Compound; Symmetry; System; Functional; Remark; Result
hexagonal Ru; P6_3/mmc; step edge parallel to [-12-10] (vicinal tilt toward (0001)) between (10-11) terraces, unreconstructed, terrace ending in a close pair of planes, one layer high, from the vicinal (20-23) surface with terraces 10.8 Å wide, lowest-energy edge termination in PBEsol, whose least coordinated atom is Ru with 7 neighbours, for the Ru atom with 7 neighbours within 3.15 Å; PBEsol; -; "outward displacement from the bulk site (normal to the vicinal surface) -0.15 Å; mean change in its bond lengths from the bulk -2.9 %; centre of its occupied d states (relative to the Fermi level) -2.63 eV"
cubic Ir; Fm-3m; [010]-oriented step edge on the (100) face, unreconstructed, one layer high, from the vicinal (301) surface with terraces 5.8 Å wide, for the Ir atom with 11 neighbours within 3.25 Å; PBEsol; -; "outward displacement from the bulk site (normal to the vicinal surface) 0.03 Å; mean change in its bond lengths from the bulk -0.8 %; centre of its occupied d states (relative to the Fermi level) -3.71 eV"
cubic NiAl; Pm-3m; ledge along [010] on the (100) surface terminated by the Al layer, unreconstructed, one layer high, from the vicinal (401) surface with terraces 11.4 Å wide, second lowest-energy edge termination in PBEsol at midway chemical potentials, whose least coordinated atom is Al with 6 neighbours, with 0.5 more Al atoms per period than the crystal and its terraces would have, mean over the Ni atoms with 13 neighbours within 2.98 Å; PBEsol; -; "outward displacement from the bulk site (normal to the vicinal surface) 0.08 Å; mean change in its bond lengths from the bulk 0.9 %; centre of its occupied d states (relative to the Fermi level) -2.33 eV"
cubic CoSi2 (311) surface; Fm-3m; fluorite-type structure, 16.0 Å slab, relaxed in the 1×1 cell, cut between atomic planes 0.40 Å apart, with Co outermost on one side and Si on the other, on the side cut with Si outermost, for the Co atom 0.99 Å below the outermost atom; r2SCAN; "may be of another magnetic state; r2SCAN probably overstates the clean faces' magnetism"; "outward displacement from the bulk site 0.02 Å; lateral displacement from the bulk site 0.03 Å; Bader charge -1.02 e; shortest Co-Si distance 2.227 Å"